First-principles data

We ran HSE06 on Ba3Fe2PbO9 [P-3m1] (remark: not the ground state) and found that its ΔH_f is -1.86 eV/atom. When Mg3ZnSe4 [P4/mmm] is calculated with r²SCAN, the ΔH_f is -1.22 eV/atom. When α-Ga4GeO8 is calculated with r2SCANh, the theoretical band gap is 4.00 eV. When RuRhCdSn [F-43m] (on the lattice of RuRhZnSn) is calculated with r2SCAN+rVV10, the electronic DOS in a window of about ±0.2 eV centered on the Fermi energy is 0.290 states/eV per atom and the Fermi-surface average of v_F is 7.722 10⁵ m/s. When PdNi3Si4 [Amm2] (+2% biaxial strain in the (100) plane, other dimensions held) is calculated with PBEsol, the electronic DOS in a window of about ±0.2 eV centered on the Fermi energy is 0.293 states/eV per atom, the E(ε) − E(0) is 11.79 meV per atom and the average of the two in-plane principal stresses (tension taken as positive) is 7.421 GPa. We ran r²SCAN on InGa3AlP5 [Imm2] and found that its hole effective mass (harmonic mean over directions) is 0.265 mₑ. We ran PBEsol on CsNa2YCl6 [R3] and found that its mass density is 2.738 g/cm3, its average nearest-neighbor distance is 2.731 Å, its unit-cell parameter a is 7.161 Å, its c is 19.69 Å and its mean distance d_avg of the 6 nearest atoms from the Cs site is 3.462 Å. When CoPtCu10 [C2/m] is calculated with r²SCAN, the minimum first-shell distance around Pt is 2.574 Å and the largest Pt–ligand distance in the first coordination shell is 2.594 Å. We ran PBEsol on CuRh2Pt [I4/mmm] and found that its elastic tensor component C33 is 361.0 GPa, its elastic tensor component C44 is 147.0 GPa, its intraband plasma frequency ω_p (isotropic average) is 4.504 eV, its Drude ħω_p (ab-plane component) is 5.055 eV, its Drude plasma frequency for light polarized along c is 3.122 eV and its orientationally averaged ρλ figure of merit is 9.777 10⁻¹⁶ Ω m². When BaPdPO6 [P312] is calculated with rev-vdW-DF2, the electronic DOS in a window of about ±0.2 eV centered on the Fermi energy is 0.580 states/eV per atom. We ran SOGGA11 on WSe3 [Pm-3m] (+0.8% biaxial strain in the (001) plane) and found that its average of the two in-plane principal stresses (tension taken as positive) is 1.347 GPa. We ran r²SCAN on MnWF6 [R-3] and found that its magnetization M is 0.38 μB/atom.